Calculated properties

Q: What does r2SCAN with HSE06 band edges give for Mn on La's site in Ba2LaAg5S6 (space group C2/m) (in the growth that favours it most)?
A: The formation energy with Fermi level at valence band top (charge +1) is 1.66 eV, the formation energy with Fermi level at valence band top (charge -1) is 1.46 eV and the formation energy with Fermi level at valence band top (charge -2) is 4.32 eV.

Q: What does hybrid DFT (HSE06) give for an interstitial H atom (H_i) in tetragonal AlCu2InTe4 (space group I-42m, No. 121)?
A: The transition level above valence band (+1/-1) is 0.54 eV and the transition level below conduction band (+1/-1) is 0.65 eV.